Calculated properties

According to r2SCAN, Zn on Ga's site next to Zr on Ga's site in beta-Ga2O3 (C2/m) (charge 0, on the Ga site with 6 O at 1.94 to 2.07 Å) has a Bader charge of Ga (one atom 4.5 Å from the defect's centre) of 2.00 e and a Bader charge of Ga (one atom 4.7 Å from the defect's centre) of 2.00 e.
According to r2SCAN, a zinc–sulfur defect pair (Zn$_{\mathrm{Ga}}$–S$_{\mathrm{As}}$) in zincblende GaAs (F-43m) (net charge 0 e) has a Bader charge of Ga (mean over 3 atoms 3.1 Å from the defect's centre) of 0.76 e, a Bader charge of As (mean over 3 atoms 3.1 Å from the defect's centre) of -0.68 e, a Bader charge of As (mean over 5 atoms 4.2 Å from the defect's centre) of -0.67 e, a Bader charge of Ga (mean over 2 atoms 4.2 Å from the defect's centre) of 0.67 e and a Bader charge of As (mean over 3 atoms 5.0 Å from the defect's centre) of -0.67 e.